DFT results

Calculations on In<sub>4</sub>N<sub>3</sub>P (R3m, No. 160) with DFT-PBEsol yield a reflectance at 589 nm of 25.86 %, a refractive index at 589 nm of 2.951, an extinction coefficient at 589 nm of 0.557, a refractive index at 193 nm of 1.811 and an extinction coefficient at 193 nm of 1.839.
Calculations on ordered Cd<sub>0.75</sub>Hg<sub>0.25</sub>S (R3m, No. 160) ((11-20) biaxial strain, ε = +3%) with DFT-HSE06 yield a theoretical band gap of 1.3 eV.